r²SCAN run on MnCu intermetallic (space group P4/mmm) finished: formation energy per atom = -0.03 eV atom⁻¹
r²SCAN run on lithium tin sulfide (Li4SnS3) (space group R-3m) finished: formation energy per atom = -1.21 eV atom⁻¹